First-principles data

At the r2SCAN level, a F–Sn defect pair (F(O)–Sn(Si)) in α-quartz silicon dioxide (space group P3221, no. 154) (spin magnetic moments of 1 and 0 μB in charge states 0 and -1, respectively, metastable in charge state 0) (remark: it has rearranged away from the named sites; one vibration describes it poorly; such values missed their lab check) shows a Huang–Rhys factor in charge state 0, starting from the geometry of charge state -1 of 57, an effective phonon energy at charge 0, 0/-1 configuration coordinate of 18 meV, a Huang–Rhys factor in charge state -1, starting from the geometry of charge state 0 of 64, an effective phonon energy at charge -1, 0/-1 configuration coordinate of 19 meV, a 0 K emission peak width (FWHM) for capture of a CBM electron by the 0 charge state of 0.55 eV and an emission linewidth at 0 K for hole capture by the -1 charge state of 0.52 eV.
At the r2SCAN-D4//ωB97X-D3(BJ) level, the gas-phase ion-pair formation e⁻ + TeH(OtBu) → TeH⁻ + OtBu⁺ (rearranged) + e⁻ (remark: not checked against measurements) shows a thermochemical threshold E_th(0 K) of 5.86 eV.
According to rev-vdW-DF2//r2SCAN+rVV10, the reaction Co(Me2amd)2* + 2 H* (on O) → Co vacancy holding 2 H + Co(Me2amd)2(g) (Me2amd = N,N'-dimethylacetamidinate) at a top Co atom (originally bonded to 5 O) on clean CoO(100) (1.42 nm² slab cell) (remark: not checked against measurements; a structure isn't fully relaxed; another spin state is close in energy; crowded by its periodic images; includes a rearrangement of the surface; its electronic state is in doubt) has an etch product desorption energy of 2.93 eV.
According to r2SCAN with semicore states, an O atom (bonded to 3 Ga at 1.85 to 2.06 Å) in amorphous GaZnO_x (Ga/Zn = 5/1) (quenched structure 5, no defects) (remark: such values missed their lab check; a learned potential made the glass) has a ¹⁷O C_Q of 4.92 MHz.
According to ωB97X-D3(BJ), the gas-phase protonolysis TS for MoOCl3 + N2H4 → MoO(NH2NH)Cl2 + HCl (S = 1/2 pathway) has an interatomic distance R(Mo-Cl) of the cleaving bond of 3.87 angstrom, a Mayer bond order for the Mo-Cl bond being cleaved of 0.04, an interatomic distance R(H-N) of the cleaving bond of 1.16 angstrom, a Mayer bond order for the H-N bond being cleaved of 0.59, an incipient Mo–N bond distance of 2.09 angstrom and a MBO(Mo···N) for the bond being formed of 1.21.
According to PBEsol on HSE06 geometries, a Co substitutional on Ti (Co(Ti)) in anatase (titania) (charge 0, spin 1/2, about C2v symmetry, nucleus: Ti with 6 O at 1.94 to 1.96 Å, 3.74 Å from the atom with the most spin, mean of 2 alike) (remark: hardly checked against measurements for such a metal; a lower, rearranged state exists) has a ⁴⁷Ti isotropic hyperfine coupling constant of -2.44 MHz and an axial component of the ⁴⁷Ti hyperfine tensor, (A∥ − a_iso)/2 of -0.62 MHz.
According to HISS, F on O's site in amorphous In-Ga oxide (In:Ga = 3:1) (at an O site originally bonded to Ga at 1.89 Å, Ga at 1.98 Å, In at 2.15 Å, In at 2.45 Å, Fermi level at the conduction band minimum, against ½F2 and ½O2) (remark: a learned potential made the glass; not checked against measurements; one site in one model; includes a lasting rearrangement of the glass) has an energy required to form the defect in charge state +1 of -0.58 eV.
According to optB88-vdW//rev-vdW-DF2, the reaction SiCl4* → SiCl3* + Cl* on Ni-terminated δ-Ni2Si(100) (axes b < a < c) precovered with 7.6 O per nm² (1.05 nm² cell) (remark: the same calculation in rev-vdW-DF2 missed its lab check on clean surfaces' barriers; the layer has a lower arrangement that the search missed; the surface itself rearranges; counts from the reactant's rearranged layer; may include a further rebuilding of the surface; the clean surface's value is doubtful; it binds differently on the clean surface) has a transition-state destabilization relative to the clean surface, both energies referenced to the gas (positive = less stable) of 0.47 eV.
According to LAK on r2SCAN geometries, an O atom (bonded to 1 In, 2 Ga and 1 Zn; 3.98 Å from the defect) at an O vacancy (charge +2; the missing O was bonded to 4 In; nearest metals In at 2.0 Å, In at 2.3 Å, In at 2.3 Å, In at 2.4 Å and Ga at 3.8 Å) in amorphous phase of In-Ga-Zn-O with 2:3:1 cation stoichiometry (remark: such values missed their lab check; a learned potential made the glass; includes a lasting rearrangement of the glass) has a ¹⁷O C_Q of 3.03 MHz.
At the rev-vdW-DF2 level, N2O(ads) → NO(ads) + N(ads) on MeCp-covered Rh(111) (1.9 MeCp/nm²) (slab cell with a surface area of 1.57 nm²) shows a TS bond distance of the cleaving N–N bond of 1.67 angstrom, a ν_imag of the transition state (magnitude, slab frozen) of 310 cm-1, a net Bader charge of the adsorbate at the transition state of -1.03 e and an E_ZPE(TS) − E_ZPE(IS) of -0.04 eV.
At the LAK on r2SCAN geometries level, an O atom (bonded to 2 Ga and 2 Zn; 3.02 Å from the defect) at interstitial H (charge -1; as a hydroxyl; nearest metals Zn at 2.4 Å, Ga at 2.5 Å, In at 2.6 Å, Zn at 2.7 Å and Zn at 2.7 Å) in amorphous In-Ga-Zn oxide (In:Ga:Zn = 1:4:1) (remark: such values missed their lab check; a learned potential made the glass; it may ionize in a larger cell; metals trap two of the electrons, and in HSE06 such forms are almost never as stable as charge +1) shows a ¹⁷O C_Q of 3.96 MHz.
According to PBE0-D3(BJ) on r2SCAN+rVV10 geometries, one triplet O2 molecule in borosilicate glass with an atomic ratio B:Si = 4:15 (modeled as Si30B8O72) (at the minimum-energy site of one simulation cell, centre 3.38 Å from the closest atom of the guest-free glass, closest contact O···O = 3.15 Å) (remark: not checked against measurements; the glass is a bond-switching model; the search can miss sites where the gas takes an electron or reacts) has an energy of solution from the gas phase (negative if energetically favourable) of -0.24 eV.
According to rev-vdW-DF2//r2SCAN+rVV10, the reaction Pd* + 2 Cl* + 2 HI(g) → Pd vacancy + PdI2(g) + 2 HCl(g) at a top Pd atom (originally bonded to 4 Cl) on α-PdCl2 (110) (1.55 nm² slab cell) (remark: r2SCAN+rVV10 missed its lab check on which materials etch; another spin state is close in energy) has an overall reaction energy per atom removed of 3.33 eV.
According to r2SCAN, an O atom (bonded to 2 In and 2 Zn; 3.03 Å from the defect) at an O vacancy with one H 3.7 Å away (charge -1; as H on metal; the missing O was bonded to 2 In and 2 Zn; the metals nearest to the vacant site are Zn at 1.8 Å, In at 2.0 Å, Zn at 2.3 Å, In at 2.7 Å and In at 3.4 Å) in amorphous In-Ga-Zn oxide (In:Ga:Zn = 5:1:6) (remark: such values missed their lab check; a learned potential made the glass; it may ionize in a larger cell; metals trap two of the electrons, and in HSE06 such forms are almost never as stable as charge +1) has a ¹⁷O C_Q of -2.01 MHz and an asymmetry parameter η of the electric field gradient tensor of 0.53.
According to optB88-vdW//rev-vdW-DF2, the surface reaction Al(CH3)* ⟶ Al* + CH3* over aluminum-terminated NiAl (100) (remark: this method puts whole depositions too far uphill) has a reaction energy E_rxn, non-interacting separate adsorbates of -0.23 eV.
At the HSE06 on r2SCAN geometries level, an O atom (bonded to 4 In; 3.03 Å from the defect) at interstitial H (charge -1; as a hydroxyl; nearest metals In at 2.5 Å, In at 2.7 Å, In at 2.8 Å, In at 2.9 Å and In at 2.9 Å) in a-In2O3 (remark: such values missed their lab check; a learned potential made the glass; it may ionize in a larger cell; metals trap two of the electrons, and in HSE06 such forms are almost never as stable as charge +1; includes a lasting rearrangement of the glass) shows a ¹⁷O C_Q of 1.50 MHz.